Simulation summary

Within r²SCAN+rVV10, rhombohedral Au3P5W2 (space group R-3m) is found to have a net spin moment of 0.00 Bohr magnetons per atom.

Within r²SCAN, orthorhombic Cr2Ga3Si (space group Fmmm) is found to have a largest atomic magnetic moment of 1.80 μ_B, a volume magnetization μ0M of 0.00 T, an absolute value of the spin polarization at EF of 0.00 % and an E(lowest non-FM order) − E(FM) of -12 meV per magnetic atom.

tetragonal Mg3STe2 (space group P42/mmc) was studied in r²SCAN+rVV10, where its ρ_calc equals 2.75 g/cm³, its decomposition energy (negative if stable) equals 185 meV/atom and its atomization energy per atom equals 3.31 eV atom⁻¹.

tetragonal BiGeTa6 (space group P4/nmm) was studied in r²SCAN, where its average volume per atom equals 19.8 Å3/atom.

monoclinic CuPdTe3 (space group P21/m) was studied in r²SCAN+rVV10, where its formation energy from the elements equals -0.21 eV atom⁻¹.

tetragonal Ag2Cl4HgZn (space group I-42m) was studied in r²SCAN, where its ρ_calc equals 4.81 g/cm³, its decomposition energy (negative if stable) equals 112 meV/atom and its atomization energy per atom equals 2.33 eV atom⁻¹.

monoclinic AuSe3V (space group Pm) was studied in r²SCAN+rVV10 (remark: without spin-orbit coupling), where its calculated bandgap energy equals 0.10 eV.

tetragonal Cs2F5Mn (space group P4/mmm) was studied in r²SCAN+U, where its calculated Eg^dir equals 2.40 eV.

Within r²SCAN, tetragonal BTa3 (space group P4/mbm) is found to have a formation energy from the elements of -0.37 eV atom⁻¹.

orthorhombic AlBi2CuS5 (space group Cmc21) was studied in r²SCAN+rVV10, where its net spin moment equals 0.00 Bohr magnetons per atom.

Within r²SCAN, cubic Fe3NPt (space group Pm-3m) is found to have an average volume per atom of 11.4 Å3/atom.

Within r²SCAN, tetragonal Be4P2S (space group I-4m2) is found to have a formation energy from the elements of -0.57 eV atom⁻¹.

monoclinic AlO4Os (space group P21/c) was studied in r²SCAN, where its ρ_calc equals 8.02 g/cm³, its decomposition energy (negative if stable) equals -10 meV/atom and its atomization energy per atom equals 5.87 eV atom⁻¹.

triclinic CuHf6O13 (space group P-1) was studied in r²SCAN, where its ρ_calc equals 9.68 g/cm³ and its atomization energy per atom equals 7.41 eV atom⁻¹.

Within r²SCAN, monoclinic Ca2Si4W3 (space group P21/c) is found to have a net spin moment of 0.00 Bohr magnetons per atom.

Within r²SCAN, tetragonal BaO6V4 (space group P4/mmm) is found to have a largest atomic magnetic moment of 0.92 μ_B, a volume magnetization μ0M of 0.00 T and an absolute value of the spin polarization at EF of 0.00 %.